Computed values

formula; symmetry; theory; result
LaNi2In3; P6/mmm; DFT-r2SCAN; "closest Ni–In contact distance 2.69 Å; closest La–Ni contact distance 3.08 Å"
CrHI4; #15; r2SCAN+U+rVV10; "closest H–I contact distance 1.91 Å; closest Cr–I contact distance 2.72 Å"
AgAu2Zn2; #127; DFT-r2SCAN; "closest Au–Zn contact distance 2.59 Å; closest Ag–Zn contact distance 2.91 Å"
C20H18CdN2O10; #2; r2SCAN+rVV10; "closest H–O contact distance 0.99 Å; closest N–H contact distance 1.05 Å; closest H–C contact distance 1.08 Å; closest C–O contact distance 1.24 Å; shortest C–C bond length 1.37 Å; closest Cd–O contact distance 2.26 Å"
Cr3FeIr12; #123; DFT-r2SCAN; "shortest Ir–Ir bond length 2.68 Å; closest Cr–Ir contact distance 2.69 Å; closest Fe–Ir contact distance 2.69 Å"
NiSn2Y; #62; DFT-r2SCAN; "closest Ni–Sn contact distance 2.48 Å; closest Y–Ni contact distance 3.11 Å; closest Y–Sn contact distance 3.12 Å"
AmBa2K3O6; #12; DFT-r2SCAN; "closest Am–O contact distance 2.17 Å; closest Ba–O contact distance 2.68 Å; closest K–O contact distance 2.70 Å"
BiCoLa3; #140; r2SCAN+rVV10; "closest La–Co contact distance 2.47 Å; closest La–Bi contact distance 3.74 Å"
CaMnFeF6; P42nm; r2SCAN+U; "closest Fe–F contact distance 2.04 Å; closest Mn–F contact distance 2.09 Å; closest Ca–F contact distance 2.21 Å"
Ag3Ca2Sr; #123; DFT-r2SCAN; "closest Ca–Ag contact distance 3.16 Å; closest Sr–Ag contact distance 3.39 Å"
AuLa2N; #62; r2SCAN+rVV10; "closest La–N contact distance 2.24 Å; closest La–Au contact distance 3.11 Å"
Ni5P4Ti3; #6; DFT-r2SCAN; "closest Ni–P contact distance 2.21 Å; closest Ti–P contact distance 2.43 Å"
L12 CrPd3; -; DFT-r2SCAN; closest Cr–Pd contact distance 2.75 Å
AlCoNb; #189; DFT-r2SCAN; "closest Co–Al contact distance 2.41 Å; closest Nb–Co contact distance 2.64 Å"
C5H9NO4; #72; r2SCAN+rVV10; "closest H–N contact distance 1.03 Å; closest H–O contact distance 1.03 Å; closest C–H contact distance 1.09 Å; closest C–O contact distance 1.22 Å"
Br6HgSrTl2; #146; r2SCAN+rVV10; "closest Hg–Br contact distance 2.76 Å; closest Sr–Br contact distance 2.98 Å; closest Tl–Br contact distance 3.27 Å"
Co2Mn5; #166; DFT-r2SCAN; "closest Mn–Co contact distance 2.48 Å; shortest Mn–Mn bond length 2.51 Å"
Cs2O6PdSe2; #12; DFT-r2SCAN; "closest Se–O contact distance 1.66 Å; closest Pd–O contact distance 2.02 Å; closest Cs–O contact distance 2.92 Å"
AgO8V3; #11; DFT-r2SCAN; "closest V–O contact distance 1.60 Å; closest Ag–O contact distance 2.34 Å"
Al2GaHf3NiRu2; #38; DFT-r2SCAN; "closest Ni–Al contact distance 2.44 Å; closest Ni–Ga contact distance 2.46 Å; closest Ru–Al contact distance 2.69 Å; closest Hf–Ru contact distance 2.73 Å"
MgN4W2Zn; #164; DFT-r2SCAN; "closest W–N contact distance 2.12 Å; closest Mg–N contact distance 2.15 Å; closest Zn–N contact distance 2.18 Å"
CoMgRhTi; #216; DFT-r2SCAN; "closest Mg–Co contact distance 2.62 Å; closest Mg–Rh contact distance 2.62 Å; closest Ti–Co contact distance 2.62 Å"
Ca2SnGe; P21/m; DFT-r2SCAN; "closest Sn–Ge contact distance 2.76 Å; closest Ca–Ge contact distance 3.14 Å"
AgIrMg2; #123; DFT-r2SCAN; "closest Mg–Ir contact distance 2.67 Å; closest Mg–Ag contact distance 2.87 Å"